transition state for the gas-phase silylation reaction W(CH3)6 + Si2H6 → W(SiH3)(CH3)5 + SiH3CH3, singlet reaction channel / ωB97X-D3(BJ) / W-C distance (breaking bond): 2.31 Å / W-C Mayer bond order (breaking bond): 0.61 / Si-Si distance (breaking bond): 2.68 Å / Si-Si Mayer bond order (breaking bond): 0.30 / W-Si distance (forming bond): 2.65 Å / W-Si Mayer bond order (forming bond): 0.71
vapor-phase conversion of WH(CH3)5 and AlH3 into WH2(CH3)4 and AlH2(CH3) by exchange of ligands / ωB97X-D3(BJ) / W-C distance (reacting bond in the first reactant): 2.13 Å / W-C Mayer bond order (reacting bond in the first reactant): 1.08 / Hirshfeld charge on the W in the first reactant: 0.58 e / Al-H distance (reacting bond in the second reactant): 1.59 Å / Al-H Mayer bond order (reacting bond in the second reactant): 0.95 / Hirshfeld charge on the Al in the second reactant: 0.49 e
W(CH3)5(NH2) + NH3 → W(CH3)4(NH2)2 + CH4 protolysis transition state in the gas phase, singlet reaction channel / ωB97X-D3(BJ) / W-C distance (breaking bond): 2.52 Å / W-C Mayer bond order (breaking bond): 0.53 / H-N distance (breaking bond): 1.34 Å / H-N Mayer bond order (breaking bond): 0.37 / W-N distance (forming bond): 2.17 Å / W-N Mayer bond order (forming bond): 0.73